Calculated properties

We ran PET-MAD-S 1.6 (machine-learned potential) on Re2 Ta1 Ti1 (P2/m) and found that its B0 is 196 GPa.